Simulation summary

1. L12 TaCo3(111) (#221), 6.2 Å thick layer: PBE mean density of states in a window of roughly ±0.2 eV centred on EF 1.685 states/eV per atom
2. Fe2PtPd (#139): PBEsol mean density of states in a window of roughly ±0.2 eV centred on EF 0.637 states/eV per atom, avg. Fermi velocity vF 4.434 10⁵ m/s, near-EF spin polarization -44.53 %, max. atomic spin moment ms 2.872 Bohr magnetons
3. TiRuO4(110) (#109), 9.3 Å thick layer: PBE mean density of states in a window of roughly ±0.2 eV centred on EF 0.598 states/eV per atom
4. Fe2CoNi (#47): PBEsol mean density of states in a window of roughly ±0.2 eV centred on EF 1.005 states/eV per atom, avg. Fermi velocity vF 2.928 10⁵ m/s, near-EF spin polarization -66.89 %, max. atomic spin moment ms 2.614 Bohr magnetons
5. NiBiP(100) (#29), 12.0 Å thick layer: r2SCAN mean density of states in a window of roughly ±0.2 eV centred on EF 0.356 states/eV per atom
6. SrRu2As2(100) (#139), 8.3 Å thick layer: LDA mean density of states in a window of roughly ±0.2 eV centred on EF 0.839 states/eV per atom
7. SnBi, slab model of the (001) surface, t ≈ 10 Å, outermost Sn atoms replaced with Ga: PBEsol mean density of states in a window of roughly ±0.2 eV centred on EF 0.485 states/eV per atom
8. Hf2ZrSe3Te3 (#8), 2D sheet, 2L: optB88-vdW mean density of states in a window of roughly ±0.2 eV centred on EF 0.141 states/eV per atom
9. TiPtGe2(100) (#31), 7.4 Å thick layer: PBE mean density of states in a window of roughly ±0.2 eV centred on EF 0.703 states/eV per atom
10. 1T-CrTe2 (P-3m1), sheet, 3 layers: rev-vdW-DF2 mean density of states in a window of roughly ±0.2 eV centred on EF 0.553 states/eV per atom, near-EF spin polarization 55.76 %, max. atomic spin moment ms 2.695 Bohr magnetons
11. BaAl4 (I4/mmm), (100) surface, 4.5 Å film: PBE mean density of states in a window of roughly ±0.2 eV centred on EF 0.708 states/eV per atom
12. SnGe (#156): PBEsol mean density of states in a window of roughly ±0.2 eV centred on EF 0.132 states/eV per atom
13. TaRu3 (Pm-3m), (111) surface, 8.9 Å film: WC mean density of states in a window of roughly ±0.2 eV centred on EF 1.066 states/eV per atom
14. LaIn3 (Pm-3m), (111) surface, 11.1 Å film: PBE+D3(BJ) mean density of states in a window of roughly ±0.2 eV centred on EF 0.628 states/eV per atom
15. HfTiSi4(010) (#38), 7.2 Å thick layer: PBE mean density of states in a window of roughly ±0.2 eV centred on EF 0.712 states/eV per atom
16. hexagonal close-packed zirconium(10-11), 12.1 Å thick layer: PBEsol mean density of states in a window of roughly ±0.2 eV centred on EF 1.405 states/eV per atom